Calculated properties

1. zinc-blende CdS: HSE06 theoretical band gap 1.96 eV [experimental value: band gap = 2.4 eV (zincblende, 300 K, direct)]
2. VFe2Co (P4/mmm), +0.75% uniaxial strain along [100]: PBEsol (remark: doubtful) theoretical band gap 0.00 eV
3. InAl5N6 (P3m1), at 20 GPa: GW (G0W0 from PBE) theoretical band gap 2.92 eV
4. Ag1 Zr2 (I4/mmm, no. 139): PW91 theoretical band gap 0.00 eV
5. HfZr3Se8 (Amm2): PBE theoretical band gap 0.39 eV
6. AlInGa2O6 (R3), on the lattice of ScInGa2O6: PBEsol0 theoretical band gap 4.36 eV
7. TaRuAgCo (Pmmm): LDA (VWN) theoretical band gap 0.00 eV
8. Cu6ZnGe (P-6m2): MS2 theoretical band gap 0.00 eV